At the r2SCAN+rVV10 level, a freestanding (001)-oriented monoclinic HfO₂ (P21/c) thin film with a thickness of 6 cation layers (2 HCl(ads) per side per cell, cell area 26 Å²) (remark: not checked against measurements) shows a mean bond length of O bound to 4 cations (at the surface) of 2.21 Å, a mean Bader charge of O bound to 4 cations (at the surface) of -1.36 e, a mean bond length of OH bound to 2 cations (at the surface) of 2.06 Å and a mean Bader charge of OH bound to 2 cations (at the surface) of -0.64 e.

According to r2SCAN+rVV10, an unsupported (001) nanosheet comprising 6 cationic layers of orthorhombic Pca21-Hf₀.₅Zr₀.₅O₂ (alternating hafnium and zirconium planes, polar c axis, oxygen replaced with chlorine in a 1:2 ratio, 1 O replaced for every 26 Å² of each face, faces designated by the polarization as cut) (remark: not checked against measurements; the film left that phase as it relaxed, and what it became depends on the search) has a mean bond length of O bound to 4 cations (at the polarization's positive face) of 2.19 Å and a mean Bader charge of O bound to 4 cations (at the polarization's positive face) of -1.36 e.

At the r2SCAN+rVV10 level, an unsupported (111) nanosheet comprising 5 cationic layers of orthorhombic Pca21-ZrO₂ (c as the polar axis, uptake of 1 NH₃ per surface in a 46 Å² cell) (remark: not checked against measurements) shows a mean bond length of O bound to 4 cations (at the polarization's positive face) of 2.19 Å and a mean Bader charge of O bound to 4 cations (at the polarization's positive face) of -1.36 e.